Computed values

Compound & Space group & Theory & Remark & Formation energy per atom [eV/atom] \\
\hline
TiRu5Al4 & P4/mmm & WC & doubtful: it includes the strain energy of another functional's geometry & -0.66 \\
BiInK$_2$I$_6$ & R3 & HSE06 & - & -1.04 \\
Ag$_2$HfSeO$_6$ & #146 & TPSS & - & -1.20 \\
Pb$_5$ZnSe$_6$ & #12 & HSE06 & - & -0.57 \\
AuCu$_5$Sn$_6$ & #12 & PET-MAD-S 1.6 (machine-learned potential) & - & 0.00 \\
SrEu$_4$Mg & #123 & MACE-MPA-0 (machine-learned potential) & - & -0.02 \\
C$_{52}$H$_{46}$Se$_4$ & #2 & TM & doubtful: it includes the strain energy of another functional's geometry & 0.01 \\
MnFeCo$_{16}$ & #12 & HSE06 & doubtful: it includes the strain energy of another functional's geometry & -0.16 \\
Sc$_4$RhNi$_2$Zn & #166 & WC & doubtful: it includes the strain energy of another functional's geometry & -0.61 \\
NbRu5RhAl5 & I-4m2 & r²SCAN+rVV10 & - & -0.81 \\
ScNb$_4$ & #12 & HSE06 & - & 0.11 \\
Sc5RuAu4 & P4/mmm & PET-OMat-S (machine-learned potential) & - & -0.79 \\